First-principles data

According to r2SCAN+rVV10, wurtzite-structure ZnS with 41.7% of its cation sites occupied by Mg (stress-free, Zn28Mg20S48 SQS supercell, one configuration) has a mean atomic charge of Zn from Bader analysis of 0.97 e, a mean atomic charge of Mg from Bader analysis of 1.67 e and a mean atomic charge of S from Bader analysis of -1.27 e. According to r2SCAN+rVV10, layered hexagonal ZnO doped with 8.33 cat% Ca, held flat (epitaxial constraint: wurtzite-phase (0001), biaxial strain -1%, single quasirandom configuration, Zn44Ca4O48) has a mean atomic charge of Zn from Bader analysis of 1.29 e, a mean atomic charge of Ca from Bader analysis of 1.52 e and a mean atomic charge of O from Bader analysis of -1.31 e. According to r2SCAN+rVV10, Zn-substituted Pbca ZrO2 (antipolar orthorhombic), Zn/(all cations) = 3.12%, compensating O vacancy site fraction = 1.56% (in-plane lattice fixed to the polar phase's (001) plane at 0% biaxial strain, most stable orientation of this phase, one Zr31ZnO63 special quasirandom structure) has a mean atomic charge of Zn from Bader analysis of 1.37 e, a mean atomic charge of Zr from Bader analysis of 2.69 e and a mean atomic charge of O from Bader analysis of -1.34 e. At the r2SCAN+rVV10 level, wurtzite ZnO with 8.33% Na and 8.33% Sc on the cation sublattice (stress-free, Zn40Na4Sc4O48 SQS supercell, one configuration) shows a mean atomic charge of Zn from Bader analysis of 1.28 e, a mean atomic charge of Na from Bader analysis of 0.86 e, a mean atomic charge of Sc from Bader analysis of 2.03 e and a mean atomic charge of O from Bader analysis of -1.31 e. According to r2SCAN+rVV10, antipolar orthorhombic (Pbca) ZrO2 co-doped with 3.12 cat.% Zn and 3.12 cat.% Mo (stress-free, Zr30ZnMoO64 SQS supercell, one configuration) has a mean atomic charge of Zn from Bader analysis of 1.42 e, a mean atomic charge of Zr from Bader analysis of 2.69 e, a mean atomic charge of Mo from Bader analysis of 2.84 e and a mean atomic charge of O from Bader analysis of -1.33 e. According to r2SCAN+rVV10, layered hexagonal ZnO doped with 4.17 cat% Mn, held flat (stress-free, Zn46Mn2O48 SQS supercell, one configuration) has a mean atomic charge of Zn from Bader analysis of 1.31 e, a mean atomic charge of Mn from Bader analysis of 1.47 e and a mean atomic charge of O from Bader analysis of -1.32 e.